[transition-state theory on ωB97M-V//r²SCAN+rVV10] amorphous Al2O3 surface with an OH density of 7.2 nm⁻², W(CO)6 adsorbed, 1.11 nm² supercell (remark: not checked against measurements; includes a surface proton's move; one patch of a glass that a learned potential made; the slab has a lower form): activation energy of non-dissociative desorption at 250 °C (Arrhenius) = 0.74 eV, log10 of the molecular desorption rate constant in s⁻¹ at 150 °C = 8.4, log10 of the molecular desorption rate constant in s⁻¹ at 250 °C = 10.2, log10 of the molecular desorption rate constant in s⁻¹ at 350 °C = 11.3, log10 of the molecular desorption rate constant in s⁻¹ at 450 °C = 12.1
[ωB97M-V//ωB97X-D3(BJ)] the gas-phase ion-pair formation e⁻ + MgI(NH2) → MgI⁺ + NH2⁻ + e⁻ (remark: not checked against measurements): 0 K thermochemical threshold energy = 10.27 eV
[r²SCAN] amorphous In-Zn oxide (In:Zn = 1:3), O atom (of a hydroxyl; neighbours Zn at 1.98 Å (which has 4 O), In at 2.17 Å (5 O), Zn at 2.33 Å (5 O); H at 0.996 Å; 1.0 Å from the defect) at interstitial H (charge +1; as a hydroxyl; nearest metals Zn at 2.5 Å, In at 2.6 Å, Zn at 2.6 Å, Zn at 2.6 Å and Zn at 2.6 Å) (remark: such values missed their lab check; a learned potential made the glass): nuclear quadrupole coupling constant C_Q of ¹⁷O = -4.66 MHz, electric-field-gradient (EFG) asymmetry η = 0.66
[r²SCAN] hcp Os (31-42) twin boundary (remark: this method missed its lab check): interfacial energy of the grain boundary = 2.588 J/m², excess volume per area, ΔV/A = 0.34 Å
[ωB97M-V/C-PCM//B3LYP-D4] neutral aqueous hydrolysis of Si(OH)3–OSi(OH)3 (a cluster mimicking SiO2) at the Si–O bond, no further explicit waters, etchant at 1 mol/L, associative path (remark: this method missed its lab check): effective activation Gibbs energy at 25 °C (maximum rise above the lowest preceding minimum, reactants included) = 138.5 kJ mol⁻¹, log10 of the reaction rate per bond in 1/s from the Eyring equation for pure water at 25 °C = -11.5
[r²SCAN with semicore states] a-In–Ga–Zn–O with cation ratio In:Ga:Zn = 3:1:2, Zn atom (bonded to 4 O at 1.92 to 2.09 Å), quenched structure 5, no defects (remark: such values missed their lab check; a learned potential made the glass): ⁶⁷Zn quadrupole coupling C_Q (eQV_zz/h) = -23.3 MHz
[PBE0-D3(BJ)/SMD//B3LYP-D4 with no outer waters] the aqueous equilibrium [MoO2(PO4)(OH)(H2O)]²⁻ + H3PO4 ⇌ [MoO2(HPO4)(H2PO4)(OH)(H2O)]²⁻, ligand, in any protonation state: phosphate (remark: not checked against measurements, and ωB97M-V/SMD's mean absolute error on binding constants is 8.1 log units): decadic logarithm of Keq at 25 °C = 6.9
[r²SCAN] amorphous In-Ga-Zn oxide (In:Ga:Zn = 1:2:1), O atom (bonded to 1 In, 2 Ga and 1 Zn; 3.17 Å from the defect) at interstitial H (charge -1; as a hydroxyl; nearest metals Zn at 2.3 Å, Ga at 2.4 Å, Zn at 2.9 Å, In at 2.9 Å and Ga at 3.0 Å) (remark: such values missed their lab check; a learned potential made the glass; metals trap two of the electrons, and in HSE06 such forms are almost never as stable as charge +1; includes a lasting rearrangement of the glass): nuclear quadrupole coupling constant C_Q of ¹⁷O = -3.18 MHz, electric-field-gradient (EFG) asymmetry η = 0.49